DFT results

## amorphous Si3N4 with 4.3 NH2 and 4.3 NH per nm², reaction N-H* + Ru(tmm)(CO)3 → N-Ru(CO)3(tmm·H)* (Ru(tmm)(CO)3 = tricarbonyl(trimethylenemethane)ruthenium) at a full inhibitor layer of acetylacetone (enol) (bound by Hacac + NH2* → C5H7O2* + NH3; 3.4 per nm²), 1.16 nm² cell, gas at 10 Pa
transition-state theory on ωB97M-V//r²SCAN+rVV10 results
remark: not checked against measurements; from a constrained structure, not a true saddle; its edge-sharing tetrahedra may be unusually reactive; one patch of a glass that a learned potential made; the final products' energy is unknown; the slab has a lower form; with estimated vibrations
log10(net TOF / s⁻¹) at 150 °C, without competing reactions: -42.1
log10(net TOF / s⁻¹) at 250 °C, without competing reactions: -34.2
log10(net TOF / s⁻¹) at 350 °C, without competing reactions: -28.8

## amorphous HfO2 with 6.7 OH per nm², reaction O-H* + HfCl4 → O-HfCl3* + HCl at a full inhibitor layer of 3-hexyne (bound by hexyne + H* → C6H11*; 2.5 per nm²), 1.19 nm² cell, gas at 10 Pa
transition-state theory on r²SCAN+rVV10 results
remark: not checked against measurements; includes a rearrangement of the surface; one patch of a glass that a learned potential made; with estimated vibrations
log10(net TOF / s⁻¹) at 150 °C, without competing reactions: -0.9
log10(net TOF / s⁻¹) at 250 °C, without competing reactions: 1.8
log10(net TOF / s⁻¹) at 350 °C, without competing reactions: 2.6

## methylated amorphous SiO2 as a model for SiOCH, with 2.8 Si–CH3 nm⁻² and 1.4 OH nm⁻², reaction O-H* + Ta(NtBu)(NMe2)3 → O-Ta(NtBu)(NMe2)2* + HNMe2 (Ta(NtBu)(NMe2)3 = (tert-butylimido)tris(dimethylamido)tantalum), in-plane cell area 1.45 nm², pressure of the gas 10 Pa
transition-state theory on rev-vdW-DF2//r²SCAN+rVV10 results
remark: this method missed its lab check on sticking probabilities; an upper limit; no saddle was found; one patch of a glass that a learned potential made; the slab may have a lower form
log10(net TOF / s⁻¹) at 150 °C, without competing reactions: 4.1
log10(net TOF / s⁻¹) at 250 °C, without competing reactions: 4.1
log10(net TOF / s⁻¹) at 350 °C, without competing reactions: 4.0
log10(net TOF / s⁻¹) at 450 °C, without competing reactions: 4.0

## clean W(110), reaction [C4H10N]* + MoCl5 → Cl* + [C4H10N]MoCl4* at a full inhibitor layer of butylamine (bound by BuNH2 → C4H10N* + ½ H2; 6.1 per nm²), less one molecule per cell,, in-plane cell area 1.48 nm², pressure of the gas 10 Pa
transition-state theory on optB88-vdW//r²SCAN+rVV10 results
remark: not checked against measurements; from a constrained structure, not a true saddle; the adsorbed precursor is ionized, so this holds only at about one per cell; the rate leaves out the wait in a deeper state, so may be far too fast; the top may be a constrained point on the way into the layer; with estimated vibrations
log10(net TOF / s⁻¹) at 250 °C, without competing reactions: 3.4
log10(net TOF / s⁻¹) at 400 °C, without competing reactions: 3.9
log10(net TOF / s⁻¹) at 550 °C, without competing reactions: 1.6

## clean Ru(0001), reaction Ru(dmbd)(CO)3 → C9H9O3Ru* + H* (by C-H scission; Ru(dmbd)(CO)3 = tricarbonyl(2,3-dimethylbutadiene)ruthenium) at a full inhibitor layer of acetic acid (bound by AcOH → C2H3O2* + ½ H2; 7.6 per nm²), less one molecule per cell,, in-plane cell area 1.57 nm², pressure of the gas 10 Pa
transition-state theory on rev-vdW-DF2//r²SCAN+rVV10 results
remark: not checked against measurements; a product has no bond to the surface, and might desorb; assumes that the H is carried off; with estimated vibrations
log10(net TOF / s⁻¹) at 150 °C, without competing reactions: -24.5
log10(net TOF / s⁻¹) at 250 °C, without competing reactions: -20.4
log10(net TOF / s⁻¹) at 350 °C, without competing reactions: -17.5

## amorphous Al2O3 film surface with an areal OH density of 7.2/nm², reaction [CH3S]* + Mo(CO)6 → [CH3S]Mo(CO)5* + CO at a full inhibitor layer of methanethiol (bound by MeSH + OH* → CH3S* + H2O; 4.5 per nm²), in-plane cell area 1.11 nm², pressure of the gas 10 Pa
transition-state theory on r²SCAN+rVV10 results
remark: not checked against measurements; one patch of a glass that a learned potential made; the slab has a lower form; with estimated vibrations
log10(net TOF / s⁻¹) at 150 °C, without competing reactions: -7.7
log10(net TOF / s⁻¹) at 250 °C, without competing reactions: -6.1
log10(net TOF / s⁻¹) at 350 °C, without competing reactions: -5.1